{"compound": "BaFeNpO5", "space_group": "C2/c", "method": "r2SCAN+U shifted to the HSE06 gap", "refractive index at 589 nm (at 21° from c)": 2.30, "refractive index at 589 nm (at 42° from a)": 2.47, "refractive index at 589 nm (along b)": 2.79}
{"compound": "MgAgAu4Al2", "space_group": "R-3m", "method": "r2SCAN", "volume [Å³ per atom]": 16.6}
{"compound": "Ni5Ga2Ge", "space_group": "I4/mmm", "method": "r2SCAN", "electrons per atom (filled shells, Ge 4s)": 1.5, "band centre from the Fermi level (filled shells, Ge 4s) [eV]": -9.82, "electrons per atom (filled shells, Ge 4p)": 3.1, "band centre from the Fermi level (filled shells, Ge 4p) [eV]": -4.81}
{"compound": "Sn5Se6", "space_group": "C2/m", "method": "HSE06", "calculated band gap [eV]": 0.00}
{"compound": "UMoB4", "space_group": "Cmmm", "method": "r2SCAN", "states at Fermi level with spin-orbit coupling [per eV per atom]": 0.49}
{"compound": "Nb3Co3C", "space_group": "Fd-3m", "method": "r2SCAN", "log moment slope with log volume": 1.50, "hydrostatic bulk modulus [GPa]": 199}
{"compound": "Na4Bi3InS8", "space_group": "R-3m", "method": "r2SCAN", "quadrupole coupling size (In) [MHz]": 12.9, "highest NQR line (In) [MHz]": 2.15}
{"compound": "LiPoO2Br", "space_group": "P21/m", "method": "r2SCAN shifted to the HSE06 gap + spin-orbit coupling", "refractive index at long wavelengths": 2.17, "electronic permittivity": 4.69, "refractive index at 589 nm": 2.27, "birefringence at long wavelengths": 0.131, "birefringence at 589 nm": 0.166, "Abbe number": 14}